At the DFT-PBEsol level, PtHf<sub>2</sub>H<sub>2</sub> (I4/mmm) shows a calculated band gap of 0.00 eV.
At the DFT-HSE06 level, ScYLi<sub>2</sub>Se<sub>3</sub>S (Pm) shows a calculated band gap of 2.32 eV.
According to DFT-r2SCAN, Ir<sub>3</sub>RuSr<sub>8</sub> (Pm-3m) (+1% uniaxial strain along [111]) has a calculated band gap of 0.00 eV.
According to r2SCAN0, YSc3O8 (Cm) (-1.6% biaxial strain in the (010) plane) has a calculated band gap of 6.50 eV.
According to BLYP, YAgSeS (P3m1) (-1% biaxial strain in the (0001) plane) has a calculated band gap of 1.71 eV.
At the DFT-HSE06 level, Sn2SSeTe2 (C2) shows a calculated band gap of 1.01 eV.
According to DFT-HSE06, AlGa<sub>2</sub>Mg<sub>4</sub>Ba (P4/mmm) has a calculated band gap of 0.00 eV.
At the TM level, Zn<sub>3</sub>Cu<sub>2</sub>Sc<sub>3</sub> (P-62m) (on the lattice of Sc3Pd2Zn3) shows a calculated band gap of 0.00 eV.